DFT results

With r2SCAN-D4//PBE0-D3(BJ), we obtain for the gas-phase reaction B(OSiMe3)3 → B(OSiMe3)2 + OSiMe3 (remark: not checked against measurements) a reaction enthalpy for bond cleavage at 298 K of 592.7 kJ/mol. Calculations on the gas-phase reaction GeHF3 → GeF3 + H with ωB97M-V//PBE0-D3(BJ) yield a reaction enthalpy for bond cleavage at 298 K of 353.2 kJ/mol, a free energy change ΔG for the reaction at 298 K, 1 bar of 317 kJ/mol, a free energy change ΔG for the reaction at 500 K, 1 bar of 292 kJ/mol and a free energy change ΔG for the reaction at 700 K, 1 bar of 267 kJ/mol. With ωB97M-V//PBE0-D3(BJ), we obtain for the gas-phase reaction InMe2F → InMeF + Me (remark: not checked against measurements) a reaction enthalpy for bond cleavage at 298 K of 265.6 kJ/mol, a free energy change ΔG for the reaction at 298 K, 1 bar of 220 kJ/mol, a free energy change ΔG for the reaction at 500 K, 1 bar of 188 kJ/mol and a free energy change ΔG for the reaction at 700 K, 1 bar of 155 kJ/mol. With ωB97M-V//PBE0-D3(BJ), we obtain for the gas-phase reaction TaCl4(NEt2) → TaCl4 + NEt2 (remark: not checked against measurements) a reaction enthalpy for bond cleavage at 298 K of 299.6 kJ/mol, a free energy change ΔG for the reaction at 298 K, 1 bar of 240 kJ/mol, a free energy change ΔG for the reaction at 500 K, 1 bar of 200 kJ/mol and a free energy change ΔG for the reaction at 700 K, 1 bar of 160 kJ/mol.